Simulation summary

Formula  Case  Functional  Remark  Energy of the reversed state relative to the start, with the dopants left in place [meV per formula unit]  Spontaneous polarization (half the charge switched along c) [μC/cm²]
Ce-substituted Pca2₁ HfO₂, 6.25% of cation sites  (111) thin film, in-plane biaxial strain 0%, one Hf₃₀Ce₂O₆₄ quasirandom supercell, homogeneous ferroelectric switching along the polar/spacer layer-exchange path  DFT (PBEsol)  not checked against measurements  0.0  51.6
Si-substituted Pca2₁ Hf₀.₅Zr₀.₅O₂, 6.25% of cation sites  (111) thin film, in-plane biaxial strain -1%, one Hf₁₅Zr₁₅Si₂O₆₄ quasirandom supercell, homogeneous ferroelectric switching along the polar/spacer layer-exchange path  DFT-LDA  not checked against measurements  -0.4  45.9
Si-substituted Pca2₁ HfO₂, 3.12% of cation sites  zero stress, one Hf₃₁SiO₆₄ SQS supercell, coherent switching path through the t-phase  DFT (r2SCAN)  not checked against measurements  0.2  46.4
polar orthorhombic (Pca21) ZrO2 with In on 6.25% of the cation sites and Ta on 6.25% of the cation sites  stress-free, one quasi-random Zr28In2Ta2O64 cell, uniform polarization reversal with the polar and spacer layers swapping roles  r²SCAN+rVV10  not checked against measurements  1.2  53.5
polar orthorhombic (Pca21) HfO₂ with La on 3.12% of the cation sites and Nb on 3.12% of the cation sites  unstressed, a single quasi-random Hf₃₀LaNbO₆₄ supercell, uniform P reversal in which polar and spacer layers trade places  DFT (PBEsol)  not checked against measurements  0.5  53.5
Sc-doped, O-deficient Pca2_1 Hf₀.₅Zr₀.₅O₂ with Sc on 6.25% of cation sites and O vacancies on 1.56% (charge-compensating) plus 3.12% (uncompensated) of the O sites  unstressed, a single quasi-random Hf₁₅Zr₁₅Sc₂O₆₁ supercell, uniform P reversal in which polar and spacer layers trade places  DFT (r2SCAN)  not checked against measurements  23.1  50.9
Sn-doped, O-deficient polar orthorhombic Pca2_1 HfO₂ with Sn on 3.12% of cation sites and uncompensated vacancies on 1.56% of O sites  unstressed, a single quasi-random Hf₃₁SnO₆₃ supercell, uniform P reversal in which polar and spacer layers trade places  DFT (r2SCAN)  not checked against measurements  19.3  49.3
Pca2_1 HfO₂:(Y,Sc) with 3.12% Y and 3.12% Sc on the cation sublattice and 1.56% charge-compensating V_O on the O sublattice  unstressed, a single quasi-random Hf₃₀YScO₆₃ supercell, uniform P reversal in which polar and spacer layers trade places  DFT (PBEsol)  not checked against measurements  17.5  50.8